DFT results

* elementary step RuCl₂(CO)₃* + AlH₃* → RuCl(CO)₃* + AlH₃Cl* on Al-terminated RuAl(100): harmonic transition-state theory on rev-vdW-DF2 (remark: this method missed its lab check on barriers; no saddle, as the path falls straight to the products) log10 of the forward rate constant in site⁻¹ s⁻¹ at 200 °C and unit coverages 10.4, log10 of the forward rate constant in site⁻¹ s⁻¹ at 300 °C and unit coverages 10.8, log10 of the forward rate constant in site⁻¹ s⁻¹ at 400 °C and unit coverages 11.0, log10 of the reverse rate constant in s⁻¹ at 300 °C, per site at unit coverages 2.0
* H-passivated Si(111), reaction Si2H6(g) + H* → Si2H5* + H2(g) (exchange with a surface group; the molecule's Si atom gives one of its own H atoms to the leaving group, and takes the surface's) at a surface Si atom, 1.15 nm² cell: r2SCAN+rVV10 (remark: its k-points omit Γ, so the gap may be too wide) position of the slab's highest filled level on the vacuum scale prior to the reaction step -5.00 eV, vacuum-referenced LUMO level of the slab prior to the reaction -3.74 eV, vacuum-referenced highest occupied level of the reacted slab once any volatile product has desorbed -5.00 eV
* gaseous BMe, name: methylboron: binary-encounter-Bethe (BEB) theory on Hartree-Fock orbitals with an ωB97M-V threshold (remark: not checked against measurements) electron-impact total ionization cross section (TICS) at 70 eV 5.24 Å², electron-impact total ionization cross section (TICS) at 100 eV 4.97 Å², electron-impact total ionization cross section (TICS) at 200 eV 3.80 Å², electron-impact total ionization cross section (TICS) at 500 eV 2.17 Å², electron-impact total ionization cross section (TICS) at 1000 eV 1.30 Å²
* beta-gallia, substitutional copper impurity at the gallium site (CuGa), charge +1, spin 3/2, on the Ga site with 6 O at a mean 2.00 Å, about Cs symmetry, nucleus: Ga with 4 O at 1.82 to 1.89 Å, 3.4 Å from the atom with the most spin, mean of 2 alike: HSE (remark: the isotropic part lacks core polarization) isotropic hf interaction constant a of ⁶⁹Ga -15.9 MHz, ⁶⁹Ga anisotropic hyperfine parameter b (A∥ = a + 2b) 0.61 MHz